Calculated properties

Task: estimate the r2SCAN+rVV10 result for CaHg2I2 (space group P-3m1).
Answer: ΔHf -1.0 eV/atom

Q: What does r2SCAN meta-GGA give for Ta3Al2 (space group P4/mbm)?
A: The cell volume per atom is 17 Å^3/atom.

Task: estimate the r2SCAN meta-GGA result for KAuS2 (space group C2/m).
Answer: ΔHf -0.7 eV/atom

Task: estimate the DFT (PBE) result for YRh8 (space group I4/mmm).
Answer: elastic shear modulus 93 GPa and modulus of elasticity 241 GPa

Q: What does HSE06 hybrid DFT give for BaInO2F (space group P-6m2)?
A: The computed smallest direct gap is 4.11 eV.

Q: What does r2SCAN meta-GGA give for CsRbS2 (space group Imm2)?
A: The density ρ is 2.89 g/cm³, the E_hull (compound itself excluded from the hull) is 12 meV per atom and the atomization energy per atom is 2.94 eV/atom.

Task: estimate the PBE0 result for BiSbF6 (space group P1).
Answer: computed smallest direct gap 6.79 eV, density ρ 5.44 g/cm³ and E_hull (compound itself excluded from the hull) 25 meV per atom

Task: estimate the r2SCAN+U result for Li3FeF6 (space group C2).
Answer: cell volume per atom 11 Å^3/atom

Q: What does r2SCAN+rVV10 give for CaNiSi (space group P4/nmm)?
A: The ΔHf is -0.6 eV/atom.

Q: What does r2SCAN meta-GGA give for NaTaS2 (space group P63/mmc)?
A: The ΔHf is -1.4 eV/atom.

Task: estimate the diffusion Monte Carlo on cohesion (with LDA's fixed nodes) result for chalcopyrite MgSiAs2.
Answer: DMC cohesive energy 3.42 eV/atom

Q: What does DFT (PBE) give for Cs2MoO4 (space group Cmcm)?
A: The density ρ is 3.90 g/cm³, the E_hull (compound itself excluded from the hull) is 7 meV per atom and the atomization energy per atom is 5.03 eV/atom.
In the lab, Cs2MoO4 (orthorhombic, Pnma) shows a density of 4.38 g/cm³ (298 K).